DFT results

| Compound | System | Functional | Remark | Adsorption energy (negative if bound) [eV] |
|---|---|---|---|---|
| AlMe2Cl adsorbed on β-Si3N4(10-10) with 4.5 NH2 and 4.5 NH per nm² | intact molecule, surface coverage 0.76 nm^-2 | r²SCAN+rVV10 | not checked against measurements; counts from the monomer, though the vapour can be largely dimers | -1.97 |
| N₂H₄ adsorbed on freestanding monolayer h-BN | intact molecule, surface coverage 0.74 nm^-2 | r²SCAN+rVV10 | not checked against measurements | -0.24 |